First-principles data

Task: estimate the DFT (r2SCAN) result for TlNiGaF6 [P312].
Answer: a-axis lattice constant 5.219 angstrom, lattice constant c 6.057 angstrom and crystal density 5.192 g cm⁻³

Q: What does EAM (force field) give for Mo16AgAu [C2/m] (+1.6% uniaxial strain along [100])?
A: The mean atomic volume is 16.0 Å^3/atom.